Cs2NpBr6 in Fm-3m, no. 225 / DFT-PBEsol / maximum spin magnetic moment on a single atom 2.946 μ_B
CuN3C3H4Cl in P-1, no. 2, neutral native C interstitial, 24-atom simulation cell / DFT (LDA) (remark: doubtful: differences from other cells or methods may come from unequal k-meshes, smearings or other settings) / maximum spin magnetic moment on a single atom 1.293 μ_B
VNCl4 in P-1, no. 2, O-for-N substitution, 1 of 6 replaced / r2SCAN+D3(BJ) (remark: doubtful: differences from other cells or methods may come from unequal k-meshes, smearings or other settings) / maximum spin magnetic moment on a single atom 0.841 μ_B
chromium selenide bromide in Pmmn, no. 59, 2D sheet, 1-layer / rVV10+SOC / maximum spin magnetic moment on a single atom 2.960 μ_B / maximum magnitude of the site-projected orbital moment 0.007 μ_B
RhAgP2O8 in C2/m, no. 12 / HSE12s / maximum spin magnetic moment on a single atom 0.641 μ_B
CaTiF5 in C2/c, no. 15 / DFT-r2SCAN / maximum spin magnetic moment on a single atom 0.756 μ_B
Na2US3 in C2/m, no. 12 / DFT-HSE06 / maximum spin magnetic moment on a single atom 1.905 μ_B
Cs2AsBr5 in I4mm, no. 107, neutral Br-site vacancy (site 2 of 2), 32-atom simulation cell / DFT-r2SCAN (remark: doubtful) / maximum spin magnetic moment on a single atom 0.532 μ_B